First-principles data

P on W's site in free-standing monolayer 2H-WS2 by rev-vdW-DF2 (remark: not checked against measurements) → formation energy when neutral (from black P and bcc W) 5.12 eV
Al on Ge's site in free-standing monolayer GeS (puckered) by r2SCAN+rVV10 (remark: not checked against measurements) → formation energy when neutral (from fcc Al and diamond-structure Ge) -0.70 eV
free-standing 1T-PtSe2 monolayer with Hf at the Pt site by rev-vdW-DF2 (remark: a lower bound, as the guest's own compounds aren't counted; not checked against measurements) → neutral defect formation energy under Pt-rich conditions, with μ_Hf referenced to hcp Hf -2.45 eV, neutral defect formation energy under Se-rich conditions, with μ_Hf referenced to hcp Hf -3.33 eV
Sb_Se in free-standing monolayer penta-PdSe2 by rev-vdW-DF2 (remark: a lower bound, as the guest's own compounds aren't counted; not checked against measurements) → E^f[D^0] at the Se-rich limit, with solid Sb as the Sb reservoir 0.78 eV, E^f[D^0] at the Pd-rich limit, with solid Sb as the Sb reservoir 0.59 eV
B adatom on a freestanding 2H-MoTe2 monolayer by HSE06 (remark: the same atoms are lower as another defect; not checked against measurements) → formation energy of the neutral defect relative to α-B 3.44 eV
F_ad on free-standing ML 2H-MoS2 at 2% tensile biaxial strain by r2SCAN+rVV10 (remark: not checked against measurements) → ΔH_f(q = 0) vs F2 gas -0.56 eV
free-standing 1T-SnS2 monolayer with Ni at the S site by HSE06 (remark: the same atoms are lower as another defect; a hybrid suits the metal reservoir poorly; a lower bound, as the guest's own compounds aren't counted; not checked against measurements) → E_form of the neutral defect, Sn-rich, Ni reference: fcc bulk 1.83 eV, E_form of the neutral defect, S-rich, Ni reference: fcc bulk 2.51 eV
CH_S in free-standing monolayer 1T-PtS2 by HSE06 (remark: a hybrid suits the metal reservoir poorly; a lower bound, as the guest's own compounds aren't counted; not checked against measurements) → E_f(q=0) under Pt-rich conditions with graphite and H2 gas as the C and H references 2.44 eV, E_f(q=0) under S-rich conditions with graphite and H2 gas as the C and H references 3.15 eV
Se-substitutional Ta in freestanding ML 2H-WSe2 by r2SCAN+rVV10 (remark: a lower bound, as the guest's own compounds aren't counted; not checked against measurements) → neutral dopant formation energy in W-rich conditions with bcc Ta as the dopant reference 4.25 eV, neutral dopant formation energy in Se-rich conditions with bcc Ta as the dopant reference 5.06 eV
H adatom on free-standing monolayer WSi2N4 by r2SCAN+rVV10 (remark: not checked against measurements) → ΔH_f(q = 0) vs H2 gas 1.57 eV
free-standing GaSe monolayer with As at the Ga site by rev-vdW-DF2 (remark: not checked against measurements) → formation enthalpy of the neutral defect relative to solid As and solid Ga 2.20 eV